Pb6S5 (C2/m) by DFT-PBEsol => electronic density of states near the Fermi level (within about 0.4 eV) 0.207 states/eV per atom, modulus of rigidity (Hill average) 19.09 GPa, polycrystalline Young's modulus (Hill) 50.22 GPa, polycrystalline Poisson's ratio ν (Hill average) 0.316, vL (polycrystal) 2.989 km/s, S-wave velocity of the polycrystalline material 1.552 km/s
Fe6AlGaSi4 (I4/mmm) by DFT-PBEsol => electronic density of states near the Fermi level (within about 0.4 eV) 0.634 states/eV per atom, modulus of rigidity (Hill average) 139.4 GPa, polycrystalline Young's modulus (Hill) 350.5 GPa, Γ-point frequency of the computational cell's topmost phonon branch 436.8 cm^-1, energy of mixing ΔE_mix (reference states: Fe3AlSi2 and Fe3GaSi2, both in space group P4/mmm) -1.261 meV/atom, polycrystalline Poisson's ratio ν (Hill average) 0.257
V3GaC2 (P63/mmc) by rVV10 => electronic density of states near the Fermi level (within about 0.4 eV) 0.585 states/eV per atom
HfZrTi2Ta4Ge4 (Amm2), at 8 GPa by rev-vdW-DF2 => electronic density of states near the Fermi level (within about 0.4 eV) 0.536 states/eV per atom
NbVAu2 (P4/mmm) by vdW-DF-C09 => electronic density of states near the Fermi level (within about 0.4 eV) 1.034 states/eV per atom, Γ-point frequency of the computational cell's topmost phonon branch 224.8 cm^-1
CoAuSn4 (P4/mmm) by DFT (LDA) => electronic density of states near the Fermi level (within about 0.4 eV) 0.522 states/eV per atom
HfMo4Se9Te (P3m1) by BEEF-vdW => electronic density of states near the Fermi level (within about 0.4 eV) 0.642 states/eV per atom
InBiS2 (C2/m) by DFT-PBEsol => electronic density of states near the Fermi level (within about 0.4 eV) 0.142 states/eV per atom
Ru2NiPdP2 (P-4m2) by DFT-r2SCAN (remark: doubtful) => electronic density of states near the Fermi level (within about 0.4 eV) 0.506 states/eV per atom
YTiGe (P4/nmm) by DFT-PBEsol => electronic density of states near the Fermi level (within about 0.4 eV) 1.060 states/eV per atom
Ir4Cu (I4/m) by r²SCAN+D3(BJ) => electronic density of states near the Fermi level (within about 0.4 eV) 0.861 states/eV per atom
Zr6CO5 (P4/mmm) by HISS => electronic density of states near the Fermi level (within about 0.4 eV) 0.253 states/eV per atom